Calculated properties

Ti-site S at the (113) twin boundary in the C54 phase of TiSi₂, substituting for Ti 0.6 Å from the boundary plane, one solute atom per 0.72 nm², with a the shortest axis and c the longest; DFT (r2SCAN) (remark: not checked against measurements; the solute relaxes over 1 Å off that site); energy change on moving the solute from a substitutional site in bulk TiSi₂ to the segregation site: -1.79 eV
aluminum (Al) (Fm-3m, no. 225), substitutional Zn atom; DFT (r2SCAN) (remark: the same calculation in PBEsol missed its lab check); elastic dipole P, with P_ij = P δ_ij (positive for expansion of the host): -0.7 eV
alpha-silicon nitride (P31c, no. 159), Na substitutional on Si, on the 6c site with 4 N neighbours at a mean 1.74 Å; DFT (r2SCAN) (remark: this charge state isn't settled); nearest-neighbor Na-N distance (charge state +3): 2.33 Å; off-center distance of the Na dopant, charge state +3: 2.78 Å; nearest-neighbor Na-N distance (charge state 0): 2.26 Å; off-center distance of the Na dopant, charge state 0: 2.09 Å; nearest-neighbor Na-N distance (charge state -1): 2.26 Å; off-center distance of the Na dopant, charge state -1: 1.96 Å
adsorbate-free W(110) against model SiOCH (methylated a-SiO₂, 2.8 Si-bound CH₃ and 1.4 OH per square nanometre), initial uptake of bis(ethylcyclopentadienyl)ruthenium after the inhibitor butanal (100 Pa; a layer with a one-molecule gap in each cell wherever it stays), precursor at 10 Pa; transition-state theory on r²SCAN+rVV10 (no better than guessing on published processes) (remark: this method missed its lab check on sticking probabilities; first steps on ideal surfaces, not a film's selectivity; one patch of a glass that a learned potential made; the limits are for a further step that takes 1 s or no time; the slab may have a lower form; this approach missed its lab check on selectivity; uptake on SiOCH may be too high; uptake on W(110) may be too high); lower bound on the uptake rate on W(110) relative to that on SiOCH at 150 °C, as log10: 18.8; upper limit of log10 of the uptake rate on W(110) over that on SiOCH at 150 °C: 22.8
amorphous 1:3:2 indium-gallium-zinc oxide, Zn atom (bonded to 4 O; 2.69 Å from the defect) at interstitial H (charge +1; as a hydroxyl; nearest metals Ga at 2.5 Å, Zn at 2.6 Å, Zn at 2.6 Å, Zn at 2.7 Å and Zn at 2.7 Å); LAK on r²SCAN geometries (remark: such values missed their lab check; a learned potential made the glass); C_Q(⁶⁷Zn): -12.5 MHz
5-layer stack of WS2 in AbA BaB CbC BaB AbA stacking, sites lettered from the bottom, anions in capitals; r²SCAN+rVV10 (remark: not checked against measurements); zone-center VBM energy with the top-side vacuum level set to zero: -5.342 eV; contribution of layer 1 from the bottom to the valence band maximum: 6 %; contribution of layer 2 from the bottom to the valence band maximum: 26 %; contribution of layer 3 from the bottom to the valence band maximum: 34 %; contribution of layer 4 from the bottom to the valence band maximum: 26 %; contribution of layer 5 from the bottom to the valence band maximum: 6 %
isolated neutral O–Mo atom pair, lowest electronic state found, classical scattering by the repulsive part of the potential, by centre-of-mass energy; scalar-relativistic PBE0 (remark: not checked against measurements); cross section for momentum transfer at an energy of 100 eV: 2.48 Å²; cross section for momentum transfer at an energy of 300 eV: 1.57 Å²; cross section for momentum transfer at an energy of 1000 eV: 0.796 Å²; cross section for momentum transfer at an energy of 3000 eV: 0.359 Å²
cleavage of adsorbed cyclo[CH(SiCl₃)CHCHCHCH] into adsorbed cyclopentadienyl and adsorbed SiCl₃ on the mixed Co/Si-terminated CoSi(100) surface; optB88-vdW//rev-vdW-DF2 (remark: the same calculation in rev-vdW-DF2 missed its lab check); activation energy (E_a) relative to the adsorbed reactant state: 1.22 eV; E_TS relative to the gas-phase reactant: -0.37 eV